DFT results

- Mg6AuIn3 [P21/m]: DFT (r2SCAN) DOS(E$_{F}$) (with SOC) 0.35 per eV per atom
- ScZrAu2 [P4/mmm]: DFT (r2SCAN) DOS(E$_{F}$) (with SOC) 0.92 per eV per atom